DFT results

We ran a learned potential on melt-quenched amorphous As24Sb23Si11.5Te41.5 and found that its density (d) is 5.300 g/cm^3, its number density (ρN) is 31.24 atoms/nm³ and its mean coordination number (MCN) is 2.931.
We ran r2SCAN+rVV10 on melt-quenched amorphous AlScZrOxNy (Al:Sc:Zr = 74:19:7, O:N = 62:38) (remark: a learned potential made the glass) and found that its mass per unit volume is 3.476 g/cm^3, its elastic modulus (E) is 165 GPa, its mean number of nearest neighbours around a cation is 4.59, its bond length averaged over all bonds is 1.933 Å and its per-atom formation energy is -2.58 eV per atom.
We ran r2SCAN meta-GGA on a-Co71Si11Ta18 (remark: a learned potential made the glass) and found that its mass per unit volume is 10.65 g/cm^3, its average CN is 12.5, its bond length averaged over all bonds is 2.582 Å and its per-atom formation energy is -0.0589 eV per atom.
When amorphous As32Se58Te10 is calculated with r2SCAN+rVV10 (remark: a learned potential made the glass), the mass per unit volume is 4.596 g/cm^3, the elastic modulus (E) is 16.7 GPa, the average CN is 2.35, the bond length averaged over all bonds is 2.462 Å and the per-atom formation energy is -0.00857 eV per atom.
When melt-quenched amorphous Ga27Ge18Se55 is calculated with r2SCAN+rVV10 (remark: a learned potential made the glass), the mass per unit volume is 4.790 g/cm^3, the elastic modulus (E) is 33.7 GPa, the average CN is 3.15, the bond length averaged over all bonds is 2.485 Å and the per-atom formation energy is -0.422 eV per atom.
When melt-quenched amorphous Si0.5Te0.5O2 is calculated with r2SCAN+rVV10 (remark: a learned potential made the glass), the mass per unit volume is 4.122 g/cm^3, the elastic modulus (E) is 54.7 GPa, the mean number of nearest neighbours around a cation is 4.08, the bond length averaged over all bonds is 1.795 Å and the per-atom formation energy is -2.00 eV per atom.
We ran a learned potential on melt-quenched amorphous Al0.5Si0.41La0.09O1.705 and found that its density (d) is 2.937 g/cm^3, its number density (ρN) is 73.87 atoms/nm³ and its mean cation co-ordination number is 4.412.
When melt-quenched amorphous In0.75Al0.17W0.08O1.62 is calculated with r2SCAN+rVV10 (remark: a learned potential made the glass), the mass per unit volume is 6.387 g/cm^3, the elastic modulus (E) is 99.1 GPa, the mean number of nearest neighbours around a cation is 5.47, the bond length averaged over all bonds is 2.085 Å and the per-atom formation energy is -2.07 eV per atom.
When melt-quenched amorphous As23S69Se8 is calculated with r2SCAN+rVV10 (remark: a learned potential made the glass), the mass per unit volume is 2.825 g/cm^3, the elastic modulus (E) is 11.2 GPa, the average CN is 2.23, the bond length averaged over all bonds is 2.218 Å and the per-atom formation energy is 0.0131 eV per atom.
When melt-quenched amorphous Ga0.62In0.38O1.5 is calculated with r2SCAN+rVV10 (remark: a learned potential made the glass), the mass per unit volume is 5.925 g/cm^3, the elastic modulus (E) is 112 GPa, the mean number of nearest neighbours around a cation is 5.02, the bond length averaged over all bonds is 2.008 Å and the per-atom formation energy is -1.92 eV per atom.
When melt-quenched amorphous Al0.58B0.34Si0.08O1.54 is calculated with r2SCAN+rVV10 (remark: a learned potential made the glass), the mass per unit volume is 2.687 g/cm^3, the elastic modulus (E) is 98.6 GPa, the mean number of nearest neighbours around a cation is 4.03, the bond length averaged over all bonds is 1.686 Å and the per-atom formation energy is -2.94 eV per atom.
We ran r2SCAN+rVV10 on melt-quenched amorphous As27Ge22Se51 (remark: a learned potential made the glass) and found that its mass per unit volume is 4.378 g/cm^3, its elastic modulus (E) is 19.9 GPa, its average CN is 2.71, its bond length averaged over all bonds is 2.421 Å and its per-atom formation energy is -0.0998 eV per atom.